Calculated properties

When interstitial C at the asymmetric 52.2° grain boundary (3 -4 0)/(2 -11 10) (Σ75) in bcc W (site ranked 1 of 135 from the most stable by a learned potential, 0.66 solute atoms per nm²) is calculated with r2SCAN meta-GGA (remark: not checked against measurements), the binding energy relative to the solute's most stable bulk W site, negative when bound is -2.72 eV.